Calculated properties

formula & space group & theory & remark & E$_{form}$ [eV per atom] \\
\hline
Cs3TaSeTe3 & R3m & LDA & doubtful: it includes the strain energy of another functional's geometry & -0.86 \\
LaTeSe2O & P4/nmm & r2SCAN & - & -1.75 \\
TiTa$_2$MoO$_6$ & R3 & r2SCAN & doubtful: it includes the strain energy of another functional's geometry & -2.42 \\
Sr$_2$RhPtSi$_2$ & P$\bar{4}$m2 & r2SCAN & - & -0.83 \\
Ag2CdGeO3Se & Cm & PBEsol & - & -0.72 \\
Ni$_4$VSi$_3$ & Cmm2 & WC & doubtful: it includes the strain energy of another functional's geometry & -0.38 \\
HfPtS$_2$Se$_2$ & Cm & SCAN+rVV10 & doubtful: it includes the strain energy of another functional's geometry & -0.99 \\
Ga$_5$NAs$_3$P & R3m & PET-OMat-S (machine-learned potential) & - & -0.20 \\
C$_3$H$_5$ClN$_2$Se & P2$_1$/c & LDA & doubtful: it includes the strain energy of another functional's geometry & -0.23 \\
Pb$_3$Zn$_4$Se$_7$ & Cm & r²SCAN+SOC & doubtful: it includes the strain energy of another functional's geometry & -0.60 \\
IrSbS & P2$_1$/c & TM & doubtful: it includes the strain energy of another functional's geometry & -0.49 \\
MnRu2Li & Fm-3m & r2SCAN & not the ground state; doubtful & 0.17 \\
Ca3Au2Cd2Sb4 & P-3m1 & SG4 & - & -0.62 \\
NbAg & P4/nmm & PBEsol & - & 0.23 \\
Fe$_7$SnAl$_4$ & P$\bar{3}$m1 & SevenNet-l3i5 (machine-learned potential) & - & -0.21 \\
SnTeSe & P3m1 & MACE-MPA-0 (machine-learned potential) & doubtful: it includes the strain energy of another functional's geometry & -0.23 \\
Na2Li4UO6 & P-3m1 & r2SCAN & - & -2.28 \\
YGaN2 & P3m1 & LDA & - & -1.10 \\
HgBe$_4$S$_5$ & I$\bar{4}$ & PBEsol & - & -0.88 \\
Hf$_2$PtS$_6$ & R$\bar{3}$ & rev-vdW-DF2 & - & -1.24 \\
CaTiF$_6$ & R$\bar{3}$m & PBEsol & - & -3.55 \\
BaCaTi$_2$O$_6$ & Amm2 & vdW-DF-C09 & doubtful: it includes the strain energy of another functional's geometry & -3.52 \\
YPd$_2$ & Fd$\bar{3}$m & HSE06 & - & -0.95 \\
Sc$_2$Rh$_4$ZnAl & R$\bar{3}$m & r2SCAN & - & -1.01 \\